Compound; Symmetry; System; Theory; Electronic density of states near the Fermi level (within about 0.4 eV) [states/eV per atom]
TiNb6Ga; No. 38; Al incorporated on the Ga sublattice, 1 in 4; hybrid DFT (HSE06); 0.853
WN; Pm-3m; neutral W vacancy, 48-atom cell; r2SCAN+rVV10+SOC; 0.255
YPdAs; No. 129; neutral interstitial N, 24-atom cell; r2SCAN+SOC; 0.304
V2NAs; No. 194; -; hybrid DFT (HSE06); 0.594